Computed values

Q: What does r2SCAN give for the Sb_In defect in ZnInGaO₄ in R3m, #160 (remark: this charge state isn't settled)?
A: The distance from the Sb atom to its nearest neighbour, O (charge +1) is 2.11 Å and the displacement of the Sb atom from the lattice site (charge +1) is 0.04 Å.